DFT results

| Formula | Case | Theory | Remark | Integrated s spin density within the atom's PAW sphere [electrons] | p spin population ρp inside the atom's PAW sphere [electrons] | d component of the site-projected spin magnetisation (PAW sphere) [electrons] |
|---|---|---|---|---|---|---|
| amorphous InGaZnO4 (a-InGaZnO4) | In atom (neighbours O at 2.14, 2.16, 2.18, 2.19, 2.23 and 2.27 Å; nearest metal Zn at 3.08 Å; 6.01 Å from the defect) at an O vacancy (charge +1; the missing O was bonded to 2 In, 1 Ga and 1 Zn; nearest metals Zn at 2.2 Å, In at 2.3 Å, In at 2.3 Å, Ga at 2.5 Å and Zn at 3.3 Å) | HSE06 on r2SCAN geometries | a learned potential made the glass; the structure isn't a minimum in HSE06; it may ionize in a larger cell; this form is never the stable one in HSE06 | 0.002 | 0.001 | 0.000 |